Q: What does BLYP give for thorium diantimonide (ThSb2) (P4/nmm)?
A: The calculated bandgap is 0.00 eV.

Q: What does r2SCANh give for TiSiO4 (R-3m) (at 8 GPa)?
A: The calculated bandgap is 4.68 eV.

Q: What does PBE give for BaTiO3 (Amm2) (+1.2% biaxial strain in the (001) plane)?
A: The calculated bandgap is 2.34 eV.
Experimentally, unstrained BaTiO3 (perovskite, P4mm) has a band gap of 3.3 eV (approximate).

Q: What does GW (G0W0@PBE) give for orthorhombic perovskite potassium metaniobate (strained +4.5% in shear between [001] and [010])?
A: The calculated bandgap is 3.17 eV.

Q: What does GW (G0W0@PBEsol) give for AuAlC2O6 (R-3)?
A: The calculated bandgap is 3.56 eV.

Task: estimate the WC result for ZrCrN2 (P-6m2) (lattice fixed to that of ZrWN2) (remark: doubtful).
Answer: calculated bandgap 0.00 eV

Task: estimate the PBE result for Rb2ClI (R-3m).
Answer: calculated bandgap 4.04 eV

Q: What does HSE06 give for Sn4Ge2Se3Te3 (P2/m) (at p = 2 GPa)?
A: The calculated bandgap is 0.00 eV.

Task: estimate the HSE06 result for a two-dimensional crystal of BiSbI6 (biaxial strain ε_∥ = -0.8%).
Answer: calculated bandgap 2.94 eV

Task: estimate the PBEsol result for HfTiIr2Si4 (Pm) (-2% biaxial strain in the (001) plane).
Answer: calculated bandgap 0.00 eV

Q: What does vdW-DF-cx give for tripotassium antimonide (K3Sb) (P63/mmc)?
A: The calculated bandgap is 0.50 eV.
Experimentally, K3Sb (P63/mmc) has a band gap of 1.1 eV (hexagonal, Na3As type, n-type).

Task: estimate the r²SCAN result for diamond-cubic germanium (Fd-3m).
Answer: calculated bandgap 0.35 eV